Simulation summary

According to HSE06 hybrid DFT, Ca3Pd4Sn2 in C2/m (remark: doubtful) has a density of electronic states g(E) within roughly 0.4 eV on either side of the Fermi level of 0.360 states/eV per atom.
According to HSE06 hybrid DFT, the (100) surface of TlInSe in C2/m (5.4 Å film) has a calculated band gap of 1.41 eV.
According to SG4, a neutral Se vacancy (next to 3 Cd and 1 Hg) in CdHgSSe in Cm (32-atom cell, from the pure elements) (remark: doubtful: it includes the strain energy of another functional's geometry) has a defect formation enthalpy ΔHf of 1.86 eV.
According to HSE06+D3, a two-dimensional crystal of BrIS2Sc2 in Pmm2 (N = 2 layers) (remark: doubtful) has an ionisation energy of 6.74 eV.
According to r²SCAN+SOC, In substituting for Ge in GeIr2LaSn in P4/nmm (substituted fraction x = 1/8) has a density of electronic states g(E) within roughly 0.4 eV on either side of the Fermi level of 0.535 states/eV per atom.
At the r2SCAN meta-GGA level, CGe6Si7 in R3 shows a unit-cell parameter a of 10.02 angstrom and a cell parameter along the c axis of 9.298 angstrom.
According to PBEsol+SOC, the (001) surface of PuB12 in Fm-3m (11.1 Å film) has a WF of 5.17 eV.
According to HISS, Au4BiPd5 (110) in P4/mmm (4.7 Å thick film) has a calculated band gap of 0.00 eV.